DFT results

Crystal & Space group & Functional & Remark & Result \\
\hline
AuInAg2 & P4/mmm & PET-OMat-S (machine-learned potential) & - & lowest optical-branch frequency at the BZ center (negative for an imaginary mode) 56.22 cm-1 \\
tetragonal Ag₂CoSnTe₄ & I4̄2m & r2SCAN meta-GGA & not the ground state & formation energy per atom -0.12 eV per atom \\